Simulation summary

Within harmonic transition-state theory on RPBE//rev-vdW-DF2, SiHBr₃* dissociation into SiHBr₂* and Br* on the Si-terminated C49-TiSi₂(021) surface (a < c < b) (remark: the saddle is mainly another motion than the bond's breaking; further bonds break past the saddle) is found to have a log₁₀(k_−1/s⁻¹), reverse step, per site with θ = 1 for each reacting adsorbate, T = 300 °C of 0.8 and a log10 of the reactive sticking coefficient at 300 °C of -11.0. the Langmuir–Hinshelwood step HCl* + O* → OH* + Cl* on Al-terminated Al₃Ti(110) was studied in harmonic transition-state theory on RPBE//rev-vdW-DF2 (remark: no saddle was found on the path), where its log₁₀(k_−1/s⁻¹), reverse step, per site with θ = 1 for each reacting adsorbate, T = 300 °C equals 8.6. the reaction HI* + Cl* → HCl* + I* on Ru(0001) was studied in harmonic transition-state theory on optB88-vdW//rev-vdW-DF2 (remark: the same calculation in rev-vdW-DF2 missed its lab check on barriers), where its log₁₀(k_−1/s⁻¹), reverse step, per site with θ = 1 for each reacting adsorbate, T = 300 °C equals 8.3. the reaction Mo(N(CH3)2)2* + H* → Mo(N(CH3)2)* + HN(CH3)2* on Mo(111) was studied in harmonic transition-state theory on optB88-vdW//rev-vdW-DF2 (remark: the same calculation in rev-vdW-DF2 missed its lab check on barriers), where its log₁₀(k_−1/s⁻¹), reverse step, per site with θ = 1 for each reacting adsorbate, T = 300 °C equals 7.9. H₂O₂* + Cl* -> OOH* + HCl* on Rh (111) was studied in harmonic transition-state theory on optB88-vdW//rev-vdW-DF2 (remark: the same calculation in rev-vdW-DF2 missed its lab check on barriers; a bond is so stretched that an adsorbate may be little more than its pieces; only an estimate, as no saddle converged), where its log₁₀(k_−1/s⁻¹), reverse step, per site with θ = 1 for each reacting adsorbate, T = 300 °C equals 11.6. Ta(N(CH₃)₂)5(ad) → Ta(N(CH₃)₂)4(ad) + N(CH₃)₂(ad) on Al₃Ta(110) (Al-terminated) was studied in harmonic transition-state theory on RPBE//rev-vdW-DF2, where its log₁₀(k_−1/s⁻¹), reverse step, per site with θ = 1 for each reacting adsorbate, T = 300 °C equals -7.6 and its log10 of the reactive sticking coefficient at 300 °C equals -28.7. Within harmonic transition-state theory on rev-vdW-DF2, splitting off of C from adsorbed CHCHCHC, leaving adsorbed CHCHCH, on Si-terminated tetragonal MoSi₂(112) (remark: this method missed its lab check on barriers; the surface itself rearranges) is found to have a log₁₀(k_−1/s⁻¹), reverse step, per site with θ = 1 for each reacting adsorbate, T = 300 °C of 6.2. the elementary step SiICH₂CHCH₂* → CH₂CHCH₂* + SiI* on NiSi(111) with mixed Ni/Si termination was studied in harmonic transition-state theory on optB88-vdW//rev-vdW-DF2 (remark: the same calculation in rev-vdW-DF2 missed its lab check on barriers), where its log₁₀(k_−1/s⁻¹), reverse step, per site with θ = 1 for each reacting adsorbate, T = 300 °C equals 0.2. the reaction cyclo[CH(SiI3)CHCHCHCH]* → (Cp)* + SiI3* on Si-terminated PtSi(011) (axes b < a < c) was studied in harmonic transition-state theory on rev-vdW-DF2 (remark: this method missed its lab check on barriers; a pose with a barely broken bond is lower), where its log₁₀(k_−1/s⁻¹), reverse step, per site with θ = 1 for each reacting adsorbate, T = 300 °C equals 1.0. Within harmonic transition-state theory on optB88-vdW//rev-vdW-DF2, the dissociation step Mo(NH₃)F₅(ad) → MoF₅(ad) + NH₃(ad) on β-Mo₂N(001) with mixed Mo/N termination (remark: the same calculation in rev-vdW-DF2 missed its lab check on barriers; the program warned about an electronic state; a lower minimum than the products' lies just after the saddle) is found to have a log₁₀(k_−1/s⁻¹), reverse step, per site with θ = 1 for each reacting adsorbate, T = 300 °C of -1.1. Within harmonic transition-state theory on r2SCAN+rVV10//rev-vdW-DF2, the reaction CoCp(CO)2* + H* → Co(CO)2* + CpH* on Al/Co-terminated CoAl(110) (remark: the same calculation in rev-vdW-DF2 missed its lab check on barriers; the energy of spin polarization is rev-vdW-DF2's; only an estimate, as no saddle converged; the slab's lower magnetic state isn't used) is found to have a log₁₀(k_−1/s⁻¹), reverse step, per site with θ = 1 for each reacting adsorbate, T = 300 °C of 3.4. the reaction of adsorbed RuCl₄ with adsorbed Al to form adsorbed RuCl₃ and adsorbed AlCl on the Al-terminated (100) facet of RuAl was studied in harmonic transition-state theory on r2SCAN+rVV10//rev-vdW-DF2 (remark: the same calculation in rev-vdW-DF2 missed its lab check on barriers; a bond is so stretched that an adsorbate may be little more than its pieces; the saddle is only one stage's, and another may be higher; DFT didn't follow the whole path), where its log₁₀(k_−1/s⁻¹), reverse step, per site with θ = 1 for each reacting adsorbate, T = 300 °C equals 7.4. Within harmonic transition-state theory on r2SCAN+rVV10//rev-vdW-DF2, H atom transfer from adsorbed SiH₃OCH₃ to the Si-terminated TaSi₂(101̄2) surface, leaving SiH₂OCH₃* (remark: the same calculation in rev-vdW-DF2 missed its lab check on barriers; the surface itself rearranges) is found to have a log₁₀(k_−1/s⁻¹), reverse step, per site with θ = 1 for each reacting adsorbate, T = 300 °C of 7.6.